DFT results

With PBEsol ΔSCF on r2SCAN+rVV10 geometries, we obtain for a surface Cu atom (bonded to 9 Cu, and to Br of the adsorbate; level with the adsorbate-free surface's top heavy atom; one of 10 alike) beside reacted GeBr4 (split into Br2Ge (on Cu) and 2 × Br (on Cu)) on adsorbate-free Cu(111) (areal coverage of 1.14 per square nanometer) (remark: its lab check passed, but had no case like this; other products may be lower) an E_B(Cu 2p3/2) (E_F = 0, calibrated to one experimental line) of 932.62 eV and a Cu 2p3/2 binding energy shift relative to the substrate peak of -0.19 eV.